DFT results

Within r2SCAN meta-GGA, Th3C2As [P63/mmc] is found to have an average volume per atom of 22 Å³ per atom.

Within r²SCAN+rVV10, InGa2Se2S [Cm] is found to have an electron band mass of 0.16 m_0.